First-principles data

## CaVBr5Cl (P1)
rVV10 results
volume: 29.4 Å³ per atom

## Ba₂La₂O₅ (C2/m, No. 12)
r²SCAN results
volume: 19.7 Å³ per atom

## MgZr₃ (Pmm2, No. 25)
rev-vdW-DF2 results
volume: 22.4 Å³ per atom

## KHTe (P1, No. 1)
PET-MAD-S 1.6+D3(BJ) (machine-learned potential) results
remark: doubtful
volume: 28.3 Å³ per atom

## Au₂HgSiS₂Se₂ (Fmm2, No. 42)
r²SCAN+SOC results
volume: 23.6 Å³ per atom

## Ba₂LaTaO₆ (C2/m, No. 12)
MACE-MPA-0 (machine-learned potential) results
volume: 16.6 Å³ per atom

## Ag4SnBi (P4/mmm)
GGA-PBEsol results
volume: 20.1 Å³ per atom

## NiAu₂Si (I4̄m2, No. 119)
PET-OMat-S (machine-learned potential) results
volume: 15.0 Å³ per atom

## Au₃InSb₂ (I4/mmm, No. 139)
HSE06 results
volume: 23.2 Å³ per atom

## Pb₅SSe₃Te (I4mm, No. 107), under uniaxial strain of -0.75% in the [001] direction
GGA-PBEsol results
volume: 28.9 Å³ per atom

## InBY₄Sb₆ (Cm, No. 8)
r²SCAN+SOC results
volume: 33.2 Å³ per atom

## Hg₃Sb₂Br₂ (P1̄, No. 2)
LDA results
volume: 32.0 Å³ per atom